First-principles data

With optPBE-vdW, we obtain for the (100) facet of barium silver germanide (BaAg2Ge2) (I4/mmm) (6.8 Å slab) a mean density of states in a window of roughly ±0.2 eV centred on EF of 0.455 states/eV per atom.